First-principles data

PBEsol run on Zr2HfGeO8 (space group P-1), 2 + 2 superlattice finished: onset of strong absorption (10 per μm) = 4.347 eV, reflectance at 589 nm = 16.41 %, refractive index at 589 nm = 2.362, extinction coefficient at 589 nm = 0.000, refractive index at 193 nm = 2.740, extinction coefficient at 193 nm = 1.109
r2SCAN run on LuNiAl2 (space group Cmcm, orthorhombic) finished: density of states within about 0.4 eV of the Fermi level = 0.389 states/eV per atom
r2SCAN run on MoCoRhAl3 (space group P4/mmm, tetragonal), periodic 1/1 multilayer finished: formation energy = -0.57 eV per atom
HSE06 run on LiCoIrSi (space group F-43m, cubic), periodic 1/1 multilayer finished: volume = 10.9 Å³ per atom
PBEsol run on MgCu2SnS4 (space group P-42m, tetragonal) finished: volume = 20.2 Å³ per atom
optB88-vdW run on Ti10VCr (space group P-62m), 1 + 1 superlattice (remark: doubtful: it includes the strain energy of another functional's geometry) finished: formation energy = 0.11 eV per atom
PBEsol run on In2BrCl (space group Pmmm, orthorhombic), periodic 3/3 multilayer finished: mean distance from Cl to its 6 nearest neighbours = 3.157 Å
PBEsol run on NbTiWCo (space group P4mm, tetragonal) finished: formation energy = -0.12 eV per atom